When the Si-Sr pair (SiLa–SrLa) in hexagonal La2O3 in P-3m1 (charge +1, spin 1/2, about C1 symmetry, nucleus: La with 7 O at 2.33 to 2.69 Å, 2.61 Å from the atom with the most spin) is calculated with r2SCAN on HSE06 geometries (remark: a lower, rearranged state exists), the net spin within the atom's Voronoi cell is 0.013 electrons.
We ran rev-vdW-DF2//r2SCAN+rVV10 on the removal of one surface atom as GeCl4(g) on initially bare Si0.5Ge0.5(100), with buckled dimers (p(2×2)), after adsorbing 8.2 Cl per nm² (1.23 nm² cell) (remark: not checked against measurements; a rebuilt layer, which a real surface needn't reach; an upper bound; one random arrangement of the alloy) and found that its removal energy at the easiest site found, with any ligands taken from the surface is 4.98 eV.
When Ti replacing Hf (TiHf) in o-HfO2 in Pca21 (charge -2, spin 1, about C1 symmetry, nucleus: Hf with 7 O at 2.04 to 2.23 Å, 3.88 Å from the atom with the most spin) is calculated with PBEsol on HSE06 geometries (remark: hardly checked against measurements for such a metal; the electron may be partly the host's own; the isotropic part lacks core polarization), the isotropic hyperfine coupling constant of ¹⁷⁷Hf is 3.19 MHz and the ¹⁷⁷Hf anisotropic hyperfine parameter b (A∥ = a + 2b) is 0.15 MHz.
When Si–O bond cleavage in Si(OH)2F-OSiH3 (a cluster model of SiO2) by HF2⁻ in aqueous solution (no further explicit waters, etchant at 1 mol/L, associative path) is calculated with DLPNO-CCSD(T)/CBS//B3LYP-D4 plus ωB97M-V/SMD solvation (remark: this method missed its lab check; with so few waters the barrier may be far off), the overall free-energy barrier ΔG‡ (25 °C, largest climb from the reactants or any earlier minimum) is 36.7 kJ mol⁻¹ and the log10 of the Eyring rate constant per bond (s⁻¹) at 25 °C and 1 M etchant is 6.4.
We ran r2SCAN with HSE06 band edges on interstitial Pt (Pt(i)) in zinc blende BN (in the growth that favours it most, with chemical potentials relative to the elements of 0 eV for Pt) (remark: a lower state may be missing; the guest may have taken a host atom's site; not converged with the cell's size; not checked against measurements) and found that its defect formation energy at the valence band maximum (q = +1) is 16.53 eV, its defect formation energy at the valence band maximum (q = 0) is 19.44 eV, its defect formation energy at the valence band maximum (q = -1) is 23.27 eV and its formation energy (E_F = E_g/2) is 19.42 eV.
When a Ga atom (bonded to 5 O; 3.91 Å from the defect) at interstitial H (charge -1; as a hydroxyl; nearest metals Ga at 2.5 Å, Ga at 2.5 Å, Ga at 2.5 Å, Zn at 2.6 Å and Ga at 3.2 Å) in amorphous oxide of Ga and Zn in the atomic ratio 5:1 is calculated with LAK on r2SCAN geometries (remark: such values missed their lab check; a learned potential made the glass; metals trap two of the electrons), the ⁷¹Ga quadrupolar coupling constant C_Q is -6.9 MHz.
When MgAl2O4 in Fd-3m (spinel structure, in shear on (111) along [11-2], other stresses relaxed) is calculated with RPBE (remark: past the first instability in r2SCAN), the Cauchy shear stress τ under 35% shear deformation is 13.6 GPa, the Cauchy shear stress τ under 38.5% shear deformation is 15.4 GPa, the Cauchy shear stress τ under 42% shear deformation is 17.4 GPa, the Cauchy shear stress τ under 45.5% shear deformation is 19.0 GPa, the Cauchy shear stress τ under 49% shear deformation is 20.2 GPa and the Cauchy shear stress τ under 52.5% shear deformation is 19.6 GPa.
We ran r²SCAN on the Mg-Be pair (Mg(Ga)–Be(i)) in GaN (charge +1, Cs symmetry, local vibrational mode: the highest of 8) and found that its fraction of the mode's kinetic energy localized on the defect's Be atom is 0.65, its fractional contribution to the kinetic energy of the mode from one nitrogen atom located 1.66 Å from the defect beryllium is 0.12, its fractional contribution to the kinetic energy of the mode from one nitrogen atom located 1.67 Å from the defect beryllium is 0.11 and its angle between the c axis and the displacement of the defect Be atom is 90 °.
We ran r²SCAN on ZnTe in F-43m (in shear on (111) along [11-2], other stresses relaxed) and found that its shear-induced dilatation at 42% shear strain is -4.6 %, its shear-induced dilatation at 45.5% shear strain is -5.3 %, its shear-induced dilatation at 49% shear strain is -6.1 %, its shear-induced dilatation at 52.5% shear strain is -7.0 %, its shear-induced dilatation at 56% shear strain is -7.9 % and its shear-induced dilatation at 57.8% shear strain is -8.2 %.
When the reaction Mo(cyclo[CCHCHCHCH])(Cp)* → Mo(Cp)* + cyclo[CCHCHCHCH]* on Si-terminated hexagonal MoSi2(10-11) is calculated with optB88-vdW//rev-vdW-DF2 (remark: the same calculation in rev-vdW-DF2 missed its lab check; the saddle has no imaginary mode on a rigid slab), the activation barrier relative to the adsorbed reactant is 0.33 eV.
When an ordered alloy with niobium at a site fraction x = 1/16 on the tungsten sublattice of W in Im-3m (neutral W15Nb cell of symmetry Pm-3m, in tension along [100], other stresses relaxed) is calculated with r²SCAN (remark: not checked against measurements; earlier instabilities weren't tested; too small to tell from the k-mesh's error), the Δσ_ideal/σ_ideal(pure host) is 0.8 %.
When a Si atom (bonded to 1 H at 1.44 Å and 3 O at 1.61 to 1.64 Å; bonded to the added H; 2.6 Å into the amorphous SiO2 from the interface at the Si face (0001) of 4H-SiC) at an O vacancy with added 2 H (charge 0; 1.0 Å into the amorphous SiO2 from the interface at the Si face (0001) of 4H-SiC) in a stack of SiO2 on the polar planes of SiC (4H polytype) is calculated with HSE (remark: one small model of the interface), the ground-state intrinsic atomic orbital (IAO) charge on the silicon atom is 1.57 e.